compound & space group & system & method & remark & result \\
\hline
MgGeSi2P4 & I-4, No. 82 & - & DFT-PBE & - & a-axis length 5.902 Å; length of lattice vector c 9.657 Å; volumetric mass density 2.735 g/cm³; mean NN distance 2.343 Å \\
hexagonal WC & P-6m2, No. 187 & biaxial ε_∥ = -4.5%, (0001) plane & PET-OMat-S (machine-learned potential) & without LO-TO splitting & highest optical phonon frequency at Γ 652 1/cm \\
ZrNiCu intermetallic & P-62m, No. 189 & - & DFT (r2SCAN) & - & V/N 14.8 Å^3/atom \\
GaVCSi & P3m1 & - & DFT-PBE & - & volumetric mass density 4.336 g/cm³; mean NN distance 2.031 Å; a-axis length 3.222 Å; length of lattice vector c 6.849 Å; ⟨d⟩ from the Si site to its 4 NNs 2.557 Å \\